DFT results

crystal, space group, theory, plasma frequency [eV], "v_F,rms [×10⁵ m/s]", product of electrical resistivity ρ and carrier mean free path λ [×10⁻¹⁶ Ω m²], lowest plasma frequency ω_p [eV], "ω_p,max [eV]", ρλ along the most favorable axis [×10⁻¹⁶ Ω m²]
BiSnLa4N, #63, r²SCAN+rVV10, 2.11, 3.32, 38.4, 1.47, 2.39, 30.4
Rh4PrB4, #137, r²SCAN, 3.53, 3.28, 14.6, 2.62, 3.90, 12.2